Calculated properties

r2SCAN meta-GGA predicts that Ac4Ir6O19 in I23, cubic has a bulk modulus B_0 of 145 GPa. HSE06 hybrid DFT predicts that Cs2SiP2 in Ibam, orthorhombic has a magnetic moment of 0.0 μB per atom. r2SCAN meta-GGA predicts that LaIrO4 in P21/c has a magnetic moment of 0.0 μB per atom. r2SCAN+rVV10 gives the (11-1) facet of Rb3GeTe3 in C2/c, monoclinic a surface energy per unit area of 0.3 J/m2. r2SCAN+rVV10 gives PbTb2I2 in P-3m1, trigonal a calculated density of 7.27 g/cm³ and a ΔE vs. competing phases of -30 meV/atom. r2SCAN meta-GGA gives Zr3In2N in P4_132, cubic a calculated density of 7.84 g/cm³, a ΔE vs. competing phases of 102 meV/atom, an atomization energy per atom of 5.30 eV/atom and an electronic density of states at the Fermi level N(E_F) of 0.59 per eV per atom. r2SCAN meta-GGA predicts that RhSnS in Pbca has a shear modulus G of 75 GPa and a Young's modulus of 188 GPa. r2SCAN meta-GGA predicts that the (312) surface of ZnSiBi2 in I-42d has a surface energy per unit area of 0.5 J/m2. r2SCAN+rVV10 gives Hg3TeS2 in C2 an atomic volume of 26 Å3/atom. the study of doping limits (r2SCAN, against HSE06's band edges) predicts that BaHgSe2 in Pmc21 has a CBM energy minus n-type Fermi-level pinning energy of -0.01 eV and an E_F − E_V at the p-type doping limit of 0.15 eV. HSE06 hybrid DFT predicts that NdCuOTe in P4/nmm, tetragonal has an atomic volume of 20 Å3/atom. r2SCAN meta-GGA gives the (116) facet of Pd5InAl2 in I4/mmm, tetragonal a surface energy per unit area of 1.4 J/m2. r2SCAN+rVV10 predicts that Ag2CdS2 in P2_1/c, monoclinic has a calculated density of 6.44 g/cm³, a ΔE vs. competing phases of 86 meV/atom and an atomization energy per atom of 3.06 eV/atom. r2SCAN meta-GGA gives the (001) facet of TaMoN in P4/nmm, tetragonal a F adsorption energy (r2SCAN) of -1.848 eV. r2SCAN+rVV10 gives CrSnS3 in R-3, rhombohedral a formation energy per atom of -0.7 eV/atom. HSEsol gives Cs16CaHg7I8Br24 in Cm a calculated bandgap energy of 3.6 eV. r2SCAN meta-GGA predicts that LaCuIn5 in P4/mmm has a shear modulus G of 23 GPa and a Young's modulus of 62 GPa. r2SCAN+rVV10 predicts that Ca3Bi2Se6 in R-3m, rhombohedral has a formation energy per atom of -1.5 eV/atom. r2SCAN meta-GGA predicts that the (100) surface of L12 ScAl3 in Pm-3m has a surface energy per unit area of 1.4 J/m2. r2SCAN meta-GGA gives DySnSbO6 in P312, trigonal a calculated density of 7.05 g/cm³ and a ΔE vs. competing phases of 28 meV/atom. r2SCAN meta-GGA gives the (010) facet of ZrTi2O6 in P1, triclinic a cation-site CO adsorption energy of -0.54 eV. the study of doping limits (r2SCAN+rVV10, against HSE06's band edges) gives Ag2HgGeSe3S in Cm, monoclinic a CBM energy minus n-type Fermi-level pinning energy of 0.00 eV and an E_F − E_V at the p-type doping limit of 0.25 eV. r2SCAN+rVV10 predicts that Ba6PtTi5O18 in P3m1, trigonal has a calculated density of 6.48 g/cm³, a ΔE vs. competing phases of -3 meV/atom and an atomization energy per atom of 6.39 eV/atom. HSEsol gives Tl24Hg7BeBr40 in I-4m2, tetragonal a magnetic moment of 0.0 μB per atom. r2SCAN+rVV10 predicts that HfTa2Se6 in C2/m, monoclinic has a magnetic moment of 0.0 μB per atom. r2SCAN meta-GGA gives La3GaO6 in Cmc2_1, orthorhombic a formation energy per atom of -3.3 eV/atom. r2SCAN meta-GGA predicts that the (112) surface of RuBe3 in I4/mmm (remark: on (112), O next to Be, H to Be and Ru) has an adsorption energy ΔE_ads of H2O dissociated into neighboring fragments, calculated with r2SCAN of -2.11 eV. r2SCAN meta-GGA gives SrNi2As2 in I4/mmm a calculated density of 6.46 g/cm³, a ΔE vs. competing phases of -10 meV/atom, an atomization energy per atom of 4.10 eV/atom and an electronic density of states at the Fermi level N(E_F) of 0.63 per eV per atom. HSE06 hybrid DFT predicts that Ba2ZnS3 in Pnma, orthorhombic has a formation energy per atom of -1.9 eV/atom. r2SCAN meta-GGA predicts that Hf3PN in Cmcm, orthorhombic has a bulk modulus B_0 of 195 GPa. r2SCAN meta-GGA gives Mn2Co21B6 in Fm-3m, cubic a magnetic moment of 1.3 μB per atom. r2SCAN meta-GGA gives Ca3ZnMnO6 in R-3c a calculated direct band gap of 3.07 eV.